Computed values

formula & symmetry & functional & electrons per atom (filled shells, Ba 5p) & band centre from the valence band top (filled shells, Ba 5p) [eV] & electrons per atom (filled shells, Lu 5d) & band centre from the valence band top (filled shells, Lu 5d) [eV] & electrons per atom (filled shells, Lu 4f) & band centre from the valence band top (filled shells, Lu 4f) [eV] \\
\hline
Ba₃Lu₂MoO₉ & P-3m1 & r²SCAN & 5.9 & -11.27 & 1.4 & -2.64 & 14 & -1.48 \\